r2SCAN+rVV10 gives CsTaWN4 (space group P-3m1) an incompressibility of 51 GPa.
DFT-r2SCAN predicts that Hf24Ti7OsO64 (space group Cm) has a volume per atom of 11.0 Å3/atom.